DFT results

When a surface Ir atom (bonded to 9 Ir, and to Co of the adsorbate; level with the adsorbate-free surface's top heavy atom; one of 3 alike) beside reacted CoCp(CO)2 (split into C5H5Co (on Ir) and 2 × CO (on Ir)) on clean Ir(111) (adsorbed at an areal density of 0.98/nm²) is calculated with r2SCAN+rVV10 (remark: other products may be lower), the shortest Ir–Ir bond length is 2.64 Å, the maximum bond distance r_max(Ir–Ir) is 2.82 Å and the surface–adsorbate Ir–Co bond length is 2.44 Å.